DFT results

Within HSE06, YCoSi₂ (No. 63) (using the LaCoSi₂ cell parameters) is found to have a total magnetic moment per atom of 0.28 μB per atom.
Within r²SCAN, TiAu2 (I4/mmm) (-2.4% biaxial strain in the (100) plane) is found to have a total magnetic moment per atom of 0.16 μB per atom.
Cs2VI3F (Immm) (+2% uniaxial strain along [010]) was studied in r²SCAN, where its total magnetic moment per atom equals 0.43 μB per atom.
Within MVS, TiAlCo₂ (No. 123) is found to have a total magnetic moment per atom of 0.25 μB per atom. Experimentally, TiAlCo2 (Fm-3m) has a saturation moment per atom of 0.177 μB (at 4.2 or 5 K).
L12-ordered Ni₃Co (biaxial ε∥ = +1.6%, (001) plane) was studied in r²SCAN+SOC (remark: doubtful: the cells may be in different spin or electronic states, so their differences needn't come from the stated change), where its total magnetic moment per atom equals 1.03 μB per atom. Experiment gives unstrained Co0.25Ni0.75 (alloy, Fm-3m) a saturation moment per atom of 0.89 μB.
Within PBEsol, Fe₂RhAu (No. 12) is found to have a total magnetic moment per atom of 1.64 μB per atom.
Ba₂Cu₂CoO₂Se₂ (No. 139) was studied in PBEsol+SOC, where its total magnetic moment per atom equals 0.25 μB per atom.
InSnCrF₆ (No. 143) was studied in DD-r²SCANH, where its total magnetic moment per atom equals 0.33 μB per atom.
Within optPBE-vdW, Ni₃Au₃Pd₂ (No. 21) is found to have a total magnetic moment per atom of 0.23 μB per atom.
Within LDA, Co7Al (Fm-3m) (-1.5% uniaxial strain along [001]) is found to have a total magnetic moment per atom of 1.16 μB per atom.
MgTiAu₂Si₂ (No. 187) was studied in LDA, where its total magnetic moment per atom equals 0.00 μB per atom.
Within LDA, NaMoCl₆ (No. 148) ([0001] axis strained uniaxially by +3%) is found to have a total magnetic moment per atom of 0.13 μB per atom.